| compound | symmetry | case | functional | remark | result |
|---|---|---|---|---|---|
| thermal ALD of platinum on the (111) surface of Pt from trimethyl(cyclopentadienyl)platinum(IV) and then CH3CH(CH3)OH | - | doses: 10 Pa for 2 s then 100 Pa for 10 s, with 5 s purges | a mean-field microkinetic model on optB88-vdW//rev-vdW-DF2 (worse than guessing on published processes) | this model missed its lab check; the precursor already loosens a ligand as it lands; the model has no sink for the precursor's carbon, so any that stays limits growth; no growth of Pt, with solid C favoured; that may be false, as this functional puts deposition too far uphill | net areal density of Pt atoms added per cycle at 100 °C 0.00 atoms/nm²; net areal density of Pt atoms added per cycle at 200 °C 0.00 atoms/nm²; net areal density of Pt atoms added per cycle at 300 °C 0.00 atoms/nm²; net areal density of Pt atoms added per cycle at 400 °C 0.00 atoms/nm² |
| amorphous In-Ga-Zn oxide (In:Ga:Zn = 2:3:1) | - | O atom (neighbours Ga at 1.89 Å (which has 5 O), In at 2.12 Å (5 O), In at 2.34 Å (6 O), In at 2.42 Å (4 O); 2.52 Å from the defect) at an O vacancy (charge 0; the missing O was bonded to 2 In, 1 Ga and 1 Zn; nearest metals In at 1.9 Å, Ga at 2.2 Å, Zn at 2.4 Å, In at 2.8 Å and Ga at 3.5 Å), 1 eV broadening, energy scale calibrated to ZnO's measured peak | r²SCAN with half a core hole | not checked against measurements; a learned potential made the glass | absolute height of the 1st of 4 peaks in the oxygen K-edge absorption spectrum 1.12 Mb; peak absorption cross section at the oxygen K edge (2nd peak out of 4) 1.20 Mb; O K-edge NEXAFS cross section at the 3rd of 4 maxima 0.81 Mb; oxygen K-edge X-ray absorption cross section at peak 4 of 4 0.45 Mb |
| (110) surface of tungsten, initially bare, with 1.2 fluorine atoms added per square nanometer | - | recoil ejection of WF from the surface, kick along the outward normal to the group WF as a whole with ligands that it shared with its neighbours, which has 10 W-W and 1 F-W bonds to the surface and whose W lies 1.62 Å below the highest atom, 0.85 nm² cell at 0 K | r²SCAN molecular dynamics | this method missed its lab check on differences between elements' cohesive energies; the threshold for a recoil of one of its atoms alone could be quite different | energy threshold for recoil-induced ejection (E_thr) 11.1 eV; recoil-threshold to frozen-atom-removal energy ratio 1.08 |
| unsupported 8-cation-layer slab model of the (01-12) surface of α-Al2O3 (corundum, R-3c) | - | indexed on a 4.8 × 4.8 × 13.0 Å cell, 2×2 cell, bare, doped with 2 Mg for Al and 1 O vacancy per 97 Å² cell, dopants in the outermost cation layer | r²SCAN+rVV10 | not checked against measurements | solution energy (taking up rock-salt MgO and giving off corundum) 0.357 eV per Mg; dopant-induced shift in the vacuum-level step ΔE_vac (dopant side minus far side) -0.48 eV |
| orthorhombic Hf0.5Zr0.5O2 between TiN(111) electrodes with 5.6 more O per nm² | - | O atom (bonded to 1 Si at 1.65 Å, 1 Zr at 2.11 Å and 1 Hf at 2.12 Å; bonded to the added Si; 3.8 Å into the orthorhombic Hf0.5Zr0.5O2 from the electrode's outer plane that the polarization points away from) at Si on Zr's site (3.2 Å into the orthorhombic Hf0.5Zr0.5O2 from the electrode's outer plane that the polarization points away from) in a stack | LAK ΔSCF on r²SCAN geometries | atoms' shifts narrowly missed their lab check; one small model of the interface; the oxide has a head-to-head domain wall; the shift's zero is unsure by a few tenths of an eV | oxygen 1s binding-energy shift relative to the mean line of defect-free orthorhombic Hf0.5Zr0.5O2 atoms 3 to 5.5 Å from the metal 0.53 eV |
| zinc-blende GaSb | F-43m | interstitial Au | DFT-HSE06 | - | closest gold–gallium distance, charge state +1 2.59 Å; closest gold–gallium distance, charge state 0 2.65 Å |
| amorphous Ga-Zn mixed oxide with a molar Ga-to-Zn ratio of 1:5 | - | 12 Ga atoms, defect-free, quenched sample 5 | r²SCAN with semicore states | such values missed their lab check; a learned potential made the glass | mean absolute ⁷¹Ga quadrupolar coupling constant C_Q over all sites 15.0 MHz |
| amorphous In-Ga-Zn oxide (In:Ga:Zn = 1:3:2) | - | O atom (bonded to 1 In, 1 Ga and 1 Zn; 2.98 Å from the defect) at interstitial H (charge -1; as H on metal; nearest metals Ga at 1.8 Å, Zn at 1.8 Å, Zn at 2.8 Å, In at 2.9 Å and Ga at 3.1 Å) | LAK on r²SCAN geometries | such values missed their lab check; a learned potential made the glass; usually not the lowest form at this charge | nuclear quadrupole coupling constant C_Q of ¹⁷O 4.89 MHz |
| zinc-blende GeSi | F-43m, No. 216 | substitutional O impurity at the Ge site, ordered model, charge -1, 1 unpaired electron, O relaxed off the site, like an interstitial beside a vacancy, no free-carrier scattering, 1e20 defects/cm³ | HSE06 (partly with r²SCAN force constants) + T-matrix and Boltzmann transport | the same calculation in r2SCAN missed its lab check on dopants that give free carriers; leaves out scattering by the defect's spin or reorientation; from a small supercell, whose images affect the defect strongly; the real, disordered material conducts heat much less well | κ_lat(200 K) 46.1 W/mK; κ_lat(400 K) 28.2 W/mK; κ_lat(600 K) 22.0 W/mK |
| H2O on Al-terminated Ni2Al3(10-11) | - | - | rev-vdW-DF2 | - | smallest bond length between O of the adsorbate and Al of the surface 2.04 Å; max. O-H bond length (adsorbate) 0.99 Å |
| hydroxylated monoclinic HfO2 (-111) facet with 2.3 terminal OH and 2.3 μ-OH groups per nm² | - | O atom (bonded to C and Hf; one of 2 alike) of intact adsorbed Hf(OiPr)4, coverage 0.57 per nm² | r²SCAN on r²SCAN+rVV10 geometries | - | ground-state Bader charge of O -1.23 e; O Bader charge (core-hole state, incl. hole charge) -0.72 e; number of electrons gained by the adsorbate on core-hole formation from Bader analysis, which overestimates the charge transfer 0.16; initial-state ΔBE(O 1s) range across like atoms (max − min) 0.06 eV |
| amorphous In-Ga oxide (In:Ga = 2:1) | - | O atom (bonded to 2 In and 1 Ga; to 3 In and 1 Ga without the defect; 2.85 Å from the defect) at an O vacancy holding one H (charge +1; as H on metal; the missing O was bonded to 1 In and 2 Ga; nearest metals Ga at 1.9 Å, Ga at 2.5 Å, In at 2.6 Å, In at 2.9 Å and Ga at 3.6 Å) | LAK on r²SCAN geometries | such values missed their lab check; a learned potential made the glass | nuclear quadrupole coupling constant C_Q of ¹⁷O 4.42 MHz |
| non-crystalline CaMgSi2O6 | - | reaction Si-O + NH3 → Si-NH2 + H-O of one molecule with one Si-O bond, at one 1.6 Å bond picked as typical, with the attacked Si bonded to 4 O, and the leaving O to 1 Si, 1 Mg and 1 Ca at angles of 118° and 144° to the bond, before the molecule comes | r²SCAN+rVV10 | a learned potential made the glass | net charge on the attacked Si by Bader partitioning 3.22 e; leaving O Bader charge -1.62 e |
| ligand-exchange equilibrium [Hf(OH)2(H2O)6]²⁺ + C6H6O2 ⇌ [Hf(C6H4O2)(H2O)6]²⁺ + 2 H2O in water | - | ligand, in any protonation state: catecholate | ωB97M-V/C-PCM//B3LYP-D4 with no outer waters | not checked against measurements, and ωB97M-V/SMD's mean absolute error on binding constants is 9.3 log units | decimal logarithm of the equilibrium constant K at 25 °C 3.7 |
| amorphous In-Ga-Zn-O (In:Ga:Zn = 1:4:1) | - | Zn atom (with a share of the trapped electrons; neighbours O at 1.96, 1.99 and 2.04 Å; nearest metal Ga at 2.39 Å; 4.61 Å from the defect) at an O vacancy holding one H (charge -1; as H on metal; the missing O was bonded to 1 In, 1 Ga and 2 Zn; nearest metals Zn at 1.9 Å, Zn at 2.0 Å, Ga at 2.2 Å, In at 2.2 Å and Ga at 3.4 Å) | DFT-r2SCAN | such values missed their lab check; a learned potential made the glass; metals trap two of the electrons, and in HSE06 such forms are almost never as stable as charge +1; includes a lasting rearrangement of the glass | QCC C_Q for Zn-67 12.1 MHz; EFG asymmetry parameter η 0.39 |
| Co atom dissolved interstitially in amorphous AlN | - | charge +2, Fermi level at mid-gap, mean over cells' lowest sites | DFT-r2SCAN | not checked against measurements; a learned potential made the glass | insertion energy relative to bulk Co 2.46 eV; dissolution energy with respect to a free Co atom -2.16 eV |